Simulation summary

1. GaInS2, sheet, using the InGaSe2 cell parameters: HSE06 EA 4.8 eV
2. tetragonal Hf2O8SiSn (I-4m2, no. 119), ε_biax = +2% in the (001) plane: r2SCAN strain component in the direction normal to (001) -1.224 %
3. SrVSb2 (I4/mmm), +0.5% biaxial strain in the (110) plane: PBEsol cell volume per atom 26 A^3/atom
4. 3R-MoSSe (R3m, no. 160): PBE+D3(BJ) cell volume per atom 18 A^3/atom
5. monoclinic CrNaO2 (C2/m, no. 12): PET-OMat-S+D3(BJ) (machine-learned potential) cell volume per atom 10 A^3/atom
6. orthorhombic Al5Cu5Ni2Zr (Imm2, no. 44): PBE formation energy -0.4 eV per atom
7. ClFe2P, sheet, using the Fe2AsCl cell parameters: PBE electronic DOS in a window of about ±0.2 eV centered on the Fermi energy 0.549 states/eV per atom, spin polarisation in the vicinity of the Fermi level -0.54 %, maximum local spin moment 2.493 μ_B
8. rhombohedral AlAsBiIn (R3m, no. 160), using the InAlAsSb cell parameters: SevenNet-l3i5 (machine-learned potential) (remark: without LO-TO splitting) ω_max(Γ) 324 cm-1
9. cubic AgKO (F-43m, no. 216): WC (remark: without LO-TO splitting) ω_max(Γ) 264 cm-1
10. orthorhombic HfO4Sn (Cmmm, no. 65): PBE calculated energy band gap 2.3 eV
11. trigonal NbS3TeTi (P3m1, no. 156): PBE electronic DOS in a window of about ±0.2 eV centered on the Fermi energy 0.723 states/eV per atom
12. trigonal AlGaInP3 (P3m1, no. 156): LDA average electron effective mass 0.12 mₑ